DFT results

DFT-LDA predicts that Ca and Zr co-doped wurtzite AlN (8.33% and 8.33% of cation sites, respectively) ((0001) film, +3% epitaxial strain, one Al$_{40}$Ca$_{4}$Zr$_{4}$N$_{48}$ SQS supercell) (remark: the same calculation in r2SCAN+rVV10 missed its lab check) has an electromechanical coupling coefficient k_t² of 25.5 %. r2SCAN meta-GGA gives Ni at the Cu(111)/TiN(111) coincidence interface with Ti-terminated TiN (Γ = 1/0.66 atoms/nm², 4:3 interface supercell, twisted by 30°, TiN lattice strained -2.4% and -2.4%) (remark: not checked against measurements; an idealized interface, with no sites tried inside the TiN; the conductor would break within itself first) a free-surface segregation energy of a solute from a substitutional site in bulk Cu to the Cu fracture surface (negative if bound) of 0.03 eV. r2SCAN+rVV10 gives a free-standing ZrO$_{2}$ slab (parent phase: monoclinic P21/c, orientation: ($\bar{1}$01), cation layers: 6) (bare surfaces) (remark: not checked against measurements) a surface stress σ$_{s}$ parallel to the 5.23 Å side of the cell (+ tensile, − compressive) of -3.59 N/m, a surface stress perpendicular to the 5.23 Å cell edge (tensile positive) of 1.12 N/m and an absolute shear surface stress along the 5.23 Å lattice vector of 0.02 N/m. BEEF-vdW on rescaled rev-vdW-DF2 geometries predicts that Hf_Si in CsCl-type RuSi(110) (Ru/Si termination, site depth 4.2 Å) (remark: the same calculation in rev-vdW-DF2 missed its lab check on pure metals) has an energy to replace one silicon atom with hafnium using the elemental solids as reservoirs of -0.35 eV. r2SCAN+rVV10 predicts that the reaction Hf(C2H5)3* + F* → Hf vacancy + HfF(C2H5)3(g) at a top Hf atom (originally bonded to already come out onto the surface, 6.3 Å from its site, and has 6 F) on fluorinated monoclinic HfO2(-111), with 18.3 F per nm² (in a rebuilt form of the surface, 1.31 nm² cell) (remark: not checked against measurements; the surface has many rebuilt forms, and lower ones may exist; the surface is metastable, as it has a lower form) has an etch product desorption energy of 2.79 eV. rev-vdW-DF2//r2SCAN+rVV10 gives HBr adsorbed on amorphous InGaZnO4 with 6.9 OH per nm² (coverage 0.86 per nm², intact) (remark: not checked against measurements; one small patch, and a learned potential made the glass; the surface is metastable, as it has a lower form; at best metastable, as a reacted form is lower in r2SCAN+rVV10) an E$_{slab}$+ads − E$_{slab}$ − E$_{ads}$,free of -0.42 eV. a collision-limit estimate on ωB97M-V//PBE0-D3(BJ) predicts that the gas-phase reaction Co(acac)(C4H6) → Co(acac) + butadiene (C4H6: butadiene, acac: acetylacetonato) (remark: not checked against measurements; unsure, as CCSD(T) disagrees; spin-contaminated; a ground state's spin is unsure) has a log₁₀ of the upper-bound high-pressure-limit rate coefficient in s⁻¹ at 200 °C of -1.1, a log₁₀ of the upper-bound high-pressure-limit rate coefficient in s⁻¹ at 300 °C of 2.5 and a log₁₀ of the upper-bound high-pressure-limit rate coefficient in s⁻¹ at 400 °C of 5.0. transition-state theory on ωB97M-V//r2SCAN+rVV10 predicts that MoF6 adsorbed on methylated amorphous SiO$_{2}$ with 2.8 × 10¹⁴ Si-CH$_{3}$/cm² and 1.4 × 10¹⁴ OH/cm² (SiOCH model) (in-plane cell area 1.45 nm²) (remark: not checked against measurements; one patch of a glass that a learned potential made; the slab may have a lower form) has an activation energy for molecular desorption from the Arrhenius equation at 250 °C of 0.38 eV, a log10 of the rate coefficient for molecular desorption in s⁻¹ at 150 °C of 10.9, a log10 of the rate coefficient for molecular desorption in s⁻¹ at 250 °C of 11.8, a log10 of the rate coefficient for molecular desorption in s⁻¹ at 350 °C of 12.4 and a log10 of the rate coefficient for molecular desorption in s⁻¹ at 450 °C of 12.8. r2SCAN meta-GGA gives Ru substituting for Ni at the Σ9 (221)[1-10] symmetric tilt grain boundary in CsCl-type NiAl (most stable site, one solute atom per 0.74 nm²) a closest Ru-Al separation at the solute atom of 2.47 Å, a closest Ru-Ni separation at the solute atom of 2.70 Å, a q$_{Bader}$ of the Ru solute of -3.22 e and a Voronoi cell volume of the Ru solute of 12.5 Å^3. HSE06 hybrid DFT gives the F–Au complex (F$_{i}$–Au$_{Si}$) in Si (charge -1, spin 1/2, about Cs symmetry, nucleus: Si with 4 Si at 2.36 Å, 3.8 Å from the atom with the most spin, mean of 2 alike) (remark: sensitive to the k-mesh; rough, as it's sensitive to the k-mesh; the isotropic part lacks core polarization) a Si-29 contact hyperfine constant of -18.9 MHz and a ²⁹Si anisotropic HFCC A$_{aniso}$ (A∥ = A$_{iso}$ + 2A_aniso) of -2.38 MHz. harmonic transition-state theory on r2SCAN+rVV10//rev-vdW-DF2 gives CH$_{3}$I(ads) → CH$_{3}$(ads) + I(ads) on Si-terminated C54-phase TiSi$_{2}$(111) (remark: the same calculation in rev-vdW-DF2 missed its lab check on barriers) a log₁₀ of the forward rate constant k$_{f}$ (s⁻¹) at 200 °C of 3.7, a log₁₀ of the forward rate constant k$_{f}$ (s⁻¹) at 300 °C of 5.3, a log₁₀ of the forward rate constant k$_{f}$ (s⁻¹) at 400 °C of 6.4, a common logarithm of the rate constant of the back reaction in s⁻¹ per site, at 300 °C and unit coverages of -5.2 and a log10 of the reactive sticking probability at 300 °C of -5.2. harmonic transition-state theory on r2SCAN+rVV10//rev-vdW-DF2 predicts that the reaction CH3OH* → CH3* + OH* on Ru(0001) precovered with 1.9 (EtCp) per nm² (1.59 nm² cell) (remark: the same calculation in rev-vdW-DF2 missed its lab check on clean surfaces' barriers; a structure isn't fully relaxed) has a log₁₀ of the forward rate constant k$_{f}$ (s⁻¹) at 200 °C of 0.8, a log₁₀ of the forward rate constant k$_{f}$ (s⁻¹) at 300 °C of 3.0, a log₁₀ of the forward rate constant k$_{f}$ (s⁻¹) at 400 °C of 4.6, a common logarithm of the rate constant of the back reaction in s⁻¹ per site, at 300 °C and unit coverages of -5.9 and a log₁₀ of the reaction probability per gas-surface collision at 300 °C, without blocking by the layer of -7.1.